Computed values

According to r2SCAN, AuPdPt2Sc4 [R-3m] has a first-neighbor distance r(Sc–Pt) of 2.79 Å, a first-neighbor distance r(Sc–Pd) of 2.84 Å and a first-neighbor distance r(Sc–Au) of 2.88 Å.
According to r2SCAN, GeSnSr [P3m1] has a main component V_zz of the EFG tensor at Sr of 2.17 ×10²¹ V/m², a strontium electric field gradient (EFG) asymmetry parameter of 0.00, a size of the Sr NMR quadrupolar coupling C_Q of 16.0 MHz, a highest ν_NQR(Sr) of 2.67 MHz, a main component V_zz of the EFG tensor at Sn of -11.4 ×10²¹ V/m² and a tin electric field gradient (EFG) asymmetry parameter of 0.00.
At the r2SCAN level, Ag5Al2Zn2 [P-1] shows a size of the Al NMR quadrupolar coupling C_Q of 3.72 MHz and a highest ν_NQR(Al) of 1.08 MHz.
At the r2SCAN+U level, Cl6NaPuRb [P-31c] shows an occupied Cl 3p band center relative to the valence band maximum of -1.24 eV.
According to r2SCAN, ordered TiSb0.5P0.5 [P63/mmc] has a wavelength at the reflectance minimum of 550 nm and a R at the reflectance dip of 42 %.
At the r2SCAN level, AuLaN [I4/mmm] shows an electron effective mass m_n* (density of states) of 1.1 mₑ, a N_C (300 K) of 2.9e+19 cm^-3, an E_CB2 − E_CB1 of 1.34 eV, an effective mass of holes of 0.35 mₑ, a m_h* (DOS) of 1.0 mₑ and a 300 K effective density of valence-band states N_V of 2.6e+19 cm^-3.
At the r2SCAN+rVV10 shifted to the HSE06 gap level, Br3GaSn [R3c] shows a zero-frequency electronic refractive index of 2.25, an electronic dielectric constant of 5.05, an optical constant n at 589 nm of 2.38, a Δn (long-wavelength limit) of 0.055, a Δn at 589 nm of 0.066 and an Abbe number (ν_d) of 12.
According to r2SCAN+rVV10 shifted to the HSE06 gap, C16H10N4O4 [P-1] has an index of refraction at 589 nm along a principal axis tilted 11° from a of 1.61, a n at 589 nm along the indicatrix axis 33° from the crystallographic c axis of 1.84 and an index of refraction at 589 nm along a principal axis tilted 54° from b of 2.01.